First-principles data

| formula | symmetry | system | method | result |
|---|---|---|---|---|
| Sr6ZrO8 | Fm-3m | - | hybrid DFT (HSE06) | BTE-calculated κ_latt in the direction of easiest heat flow at 600 K (DFT-HSE06) 2.34 W/m·K |
| columbite-type CaNb2O6 | - | - | hybrid DFT (HSE06) | BTE-calculated κ_latt in the direction of easiest heat flow at 600 K (DFT-HSE06) 3.22 W/m·K |
| SrLa2O4 | Fd-3m | temperature: 600 | hybrid DFT (HSE06) | BTE-calculated κ_latt in the direction of easiest heat flow at 600 K (DFT-HSE06) 3.80 W/m·K; κ_L,avg (600 K, isotopically pure, BTE, HSE06) 3.80 W/m·K; relative weight of the four-phonon channel in the scattering of phonons that carry heat, from HSE06-based Boltzmann transport at 600 K 9.8 %; Λ_50 at 600 K (phonon BTE, HSE06) 40.6 nm; a-axis lattice thermal conductivity at 600 K (BTE, HSE06) 3.80 W/m·K; phononic thermal conductivity κ_ph parallel to the crystallographic b axis at 600 K from the BTE at the HSE06 level 3.80 W/m·K |